DFT results

| formula | space group | system | method | result |
|---|---|---|---|---|
| VPd3Se4 | P-43m | - | GGA-PBEsol | softest optical mode frequency at q = 0 (negative if unstable) 32.26 cm-1 |
| TiVSn2O8 | Immm | - | AM05 | highest spin magnetic moment among all atomic sites 0.935 μB |
| Ti2PdNiZn2In2 | P-4m2 | - | GGA-PBEsol | N(E) within ~0.2 eV of EF 0.524 states/eV per atom |
| Cs2AuAs | Cmcm | biaxial ε∥ = +0.75%, (001) plane | r²SCAN | softest optical mode frequency at q = 0 (negative if unstable) 31.92 cm-1 |